Calculated properties

Task: estimate the r²SCAN+rVV10 result for SrGa2Se4 (I422).
Answer: mass that the first step takes up as O2 9.3 %

Q: What does DFT (r2SCAN) give for ZnTiN2 (P-4m2)?
A: The mass that the first step takes up as O2 is 34.0 %.